Simulation summary

At the HSE06 on r²SCAN geometries level, 4H-SiC:Al (P63mc, [Al] = 1.0×10²¹ cm⁻³, 2.08% of Si sites) (neutral dopant in a periodic supercell, hexagonal site with 4 C neighbors, undoped r2SCAN lattice parameters, 3m site symmetry, without SOC) (remark: not checked against measurements; another form is close in energy, and other methods may prefer it) shows a shift of the valence band edge on doping (aligned at the host's cores) of 0.123 eV, a spectral weight kept by the valence band edge of 95 %, a share of the valence band edge on Al of 1.3 %, a shift of the conduction band edge on doping (aligned at the host's cores) of 0.059 eV, a spectral weight kept by the conduction band edge of 100 % and a share of the conduction band edge on Al of 0.6 %.

According to LAK on r²SCAN+rVV10 geometries, 2H-WSe2 (P63/mmc) with a substitutional Ta_W density of 6.7×10²⁰ cm⁻³ (4.17% of the W sublattice) (non-SOC calculation, bulk layered phase, ordered array of charge-neutral dopants, undoped lattice constants from r2SCAN+rVV10) (remark: not checked against measurements) has a shift of the valence band edge on doping (aligned at the host's cores) of 0.077 eV, a spectral weight kept by the valence band edge of 96 %, a share of the valence band edge on Ta of 3.5 %, a shift of the conduction band edge on doping (aligned at the host's cores) of 0.036 eV, a spectral weight kept by the conduction band edge of 98 % and a share of the conduction band edge on Ta of 0.5 %.

At the LAK on r²SCAN geometries level, SiGe (F-43m) with N replacing 3.12% of the Si atoms (7.3×10²⁰ cm⁻³) (chemically ordered alloy, periodic neutral impurities, r2SCAN lattice of the undoped host, spin-orbit coupling neglected) (remark: not checked against measurements) shows a shift of the valence band edge on doping (aligned at the host's cores) of -0.051 eV, a spectral weight kept by the valence band edge of 94 %, a share of the valence band edge on N of 1.8 %, a shift of the conduction band edge on doping (aligned at the host's cores) of 0.023 eV, a spectral weight kept by the conduction band edge of 62 % and a share of the conduction band edge on N of 3.1 %.

According to HSE06 on r²SCAN geometries, GaAs (F-43m) with Si replacing 3.12% of the Ga atoms (6.9×10²⁰ cm⁻³) (without spin-orbit coupling, periodic arrangement of neutral dopant atoms, undoped bulk r2SCAN cell dimensions) (remark: not checked against measurements) has a shift of the valence band edge on doping (aligned at the host's cores) of -0.059 eV, a spectral weight kept by the valence band edge of 99 %, a share of the valence band edge on Si of 0.4 %, a shift of the conduction band edge on doping (aligned at the host's cores) of -0.136 eV, a spectral weight kept by the conduction band edge of 88 % and a share of the conduction band edge on Si of 4.4 %.

According to r²SCAN, ZnO (P63mc) with Si on 2.78% of the Zn sites (1.2×10²¹ cm⁻³) (periodic array of neutral dopants, at the undoped r2SCAN lattice, no spin-orbit coupling) (remark: not checked against measurements) has a shift of the valence band edge on doping (aligned at the host's cores) of -0.017 eV, a spectral weight kept by the valence band edge of 81 %, a share of the valence band edge on Si of 0.0 %, a shift of the conduction band edge on doping (aligned at the host's cores) of -0.123 eV, a spectral weight kept by the conduction band edge of 98 % and a share of the conduction band edge on Si of 1.0 %.

At the r²SCAN level, 4H-SiC:P (P63mc, [P] = 3.0×10²¹ cm⁻³, 6.25% of Si sites) (neutral impurity under periodic boundary conditions, cubic-like (k) site surrounded by 4 C, site-symmetry group 3m, cell held at the undoped r2SCAN lattice, without spin-orbit coupling) (remark: not checked against measurements; another form is close in energy, and other methods may prefer it) shows a shift of the valence band edge on doping (aligned at the host's cores) of -0.080 eV, a spectral weight kept by the valence band edge of 95 %, a share of the valence band edge on P of 0.9 %, a shift of the conduction band edge on doping (aligned at the host's cores) of -0.126 eV, a spectral weight kept by the conduction band edge of 99 % and a share of the conduction band edge on P of 8.9 %.

According to r²SCAN, SiGe (F-43m) with Sb on 6.25% of the Ge sites (1.5×10²¹ cm⁻³) (ordered alloy, periodic array of neutral dopants, at the undoped r2SCAN lattice, no spin-orbit coupling) (remark: not checked against measurements) has a shift of the valence band edge on doping (aligned at the host's cores) of -0.083 eV, a spectral weight kept by the valence band edge of 99 %, a share of the valence band edge on Sb of 4.9 %, a shift of the conduction band edge on doping (aligned at the host's cores) of -0.104 eV, a spectral weight kept by the conduction band edge of 98 % and a share of the conduction band edge on Sb of 7.8 %.

According to TASK on r²SCAN geometries, R3m InGaZnO4 with 11.1% of the Zn atoms replaced by Be (1.4×10²¹ cm⁻³) (host crystal with unmixed Ga and Zn layers at its undoped r2SCAN lattice constants, regularly spaced neutral dopants, without spin-orbit effects) (remark: not checked against measurements) has a shift of the valence band edge on doping (aligned at the host's cores) of -0.076 eV, a spectral weight kept by the valence band edge of 83 %, a share of the valence band edge on Be of 0.1 %, a shift of the conduction band edge on doping (aligned at the host's cores) of 0.010 eV, a spectral weight kept by the conduction band edge of 99 % and a share of the conduction band edge on Be of 0.5 %.